1. low-cristobalite SiO₂(101) with 4.9 single silanol groups per square nanometre, reaction O-Si(nPr)(OMe)2* + H2O → O-Si(OH)(OMe)2* + C3H8 (co-reactant's ligand exchange; following O-H* + Si(nPr)(OMe)3 → O-Si(nPr)(OMe)2* + MeOH; the grafted Si is bonded to one O of the surface), A = 1.63 nm² per surface cell: ωB97M-V//r2SCAN+rVV10 with a CCSD(T) cluster correction (remark: not checked against measurements) adsorption energy of the reactant before it reacts (negative values mean binding) -0.56 eV, net reaction energy including product desorption, from separated reactants to separated products -1.03 eV, ΔE_rxn from the separated reactants to the adsorbed products, prior to desorption -1.35 eV, ΔE_des of the gaseous product 0.32 eV